First-principles data

According to r²SCAN, a titanium nitride contact to gallium antimonide (110) has an interfacial energy per unit area (γ_int) of 1.59 J/m2.

At the r²SCAN level, a calcium contact to AlGaSb₂(110) shows an interfacial energy per unit area (γ_int) of -2.54 J/m2.

According to r²SCAN, an iridium contact to Ga₂AsSb(001) has an interfacial energy per unit area (γ_int) of 0.722 J/m2.

At the r²SCAN level, a hafnium contact to zinc sulfide (110) shows an interfacial energy per unit area (γ_int) of -0.708 J/m2.